Computed values

formula; symmetry; system; theory; remark; result; expt.
AgGaSi2As2P2; C2; temperature: 300, carriers: holes, doping: 19; r²SCAN; -; "second-best-axis μp at 300 K computed with AMSET 203 cm2/V·s; ratio of POP to total scattering rate for holes in the pristine crystal at T = 300 K 85 %; hole POP scattering rate at 300 K (undoped crystal) 12.6 per ps; hole mobility at p = 10¹⁹ cm⁻³ and 300 K (AMSET) 89 cm2/V·s; p-type conductivity at p = 10¹⁹ cm⁻³ and 300 K (AMSET) 143 S/cm; maximum p-type power factor along the best axis at 300 K from AMSET 74.6 μW/(cm K²)"; -
Ca1 Dy1 N2 Nb1 O4 Ti1; Pc; -; r²SCAN with the gap of HSE06, with independent particles; -; "film extinction coefficient at 193 nm 1.29; n (film, λ = 193 nm) 2.20"; -
S2 Se1 Sr1 Zr1; Pnma; -; r²SCANh; without LO-TO splitting; top zone-centre optical mode 391 cm-1; -
Ba1 Te3 Zr1; Pnma; -; r²SCAN+rVV10; -; atomic volume 33.5 Å^3/atom; -
Br4 Cl2 Ge1 Hf1; P1; -; r²SCAN; -; magnetic moment per atom 0.00 Bohr magnetons per atom; -
(001)-oriented B2 Li1 Sr1 surface; P4/mmm; -; r²SCAN+rVV10; -; surface formation energy 0.39 J/m^2; -
N2 Th1 Zn1; R-3m; -; HSE06; -; "theoretical min. direct gap 3.12 eV; calculated density 7.44 g/cm^3; decomposition energy (negative if stable) -7 meV/atom"; -
Ag1 Be3 Cu5 Ti1; P4mm; -; r²SCAN; -; "G-modulus 58 GPa; Young's modulus (Y) 152 GPa"; -
NaTa3Ir3CuSnGeSb2; R3m; -; HSE06; -; "phonon mean free path at which the normalized cumulative κL reaches 0.5 (BTE with HSE06, T = 300 K) 7.2 nm; relative contribution of four-phonon processes to the scattering of heat-carrying modes at 300 K, from the Boltzmann transport equation with HSE06 13.9 %"; -
Mo2 P3 Te2 W2; R3m; -; r²SCAN+D4; -; atomic volume 17.9 Å^3/atom; -
InSb (indium antimonide); Pbam; -; HSE06; -; theoretical min. direct gap 0.45 eV; InSb (cubic, F-43m): band gap 0.18 eV (300 K)
Ba3 Ir1; Cmcm; -; rev-vdW-DF2; -; formation enthalpy -0.17 eV/atom; -
PF3 (phosphorus trifluoride); Pnma; (111) slab; r²SCAN+rVV10; perhaps lowered by a distortion; surface formation energy 0.07 J/m^2; -
α-alumina; R-3c; -; r²SCAN; -; formation enthalpy -3.31 eV/atom; formation enthalpy -1675.7 kJ/mol (corundum, single crystal, 298.15 K, combustion calorimetry)
N4 Nb2 O1 Zr1; Cmc2_1; -; SCAN; -; calculated density 5.47 g/cm^3; -
(001)-oriented Na1 O2 Ru1 surface; C2/m; -; r²SCAN; -; E_vac − EF 2.38 eV; -